Simulation summary

1. intermetallic Ni$_9$Fe$_2$Sn (space group Immm): PET-OMat-S (machine-learned potential) G$_{VRH}$ 77.18 GPa, Hill-averaged Young's modulus 201.8 GPa, maximum zone-centre vibrational frequency of the computational cell 270.5 cm-1, ΔE$_{mix}$ vs. I4/mmm Ni$_3$Sn and I4/mmm Ni$_3$Fe 22.75 meV/atom, isotropic Poisson ratio (VRH) 0.307, longitudinal sound velocity v$_l$ (polycrystalline) 5.552 km s⁻¹
2. TiIrCuAl (space group F-43m): DFT (PBEsol) formation energy -0.65 eV atom⁻¹
3. cesium magnesium rhodium chloride (CsMgRhCl$_6$) (space group P312): PET-OMAD-S (machine-learned potential) (remark: without LO-TO splitting) ω$_{max}$(Γ) 330 cm-1
4. VFe4 (space group I4/mmm): TM (remark: doubtful) mean atomic volume 11.5 Å³ per atom